Computed values

DFT-PBEsol run on TlSe-type GaInSe2, initial structure: I4/mcm finished: ΔH_f = -0.5 eV/atom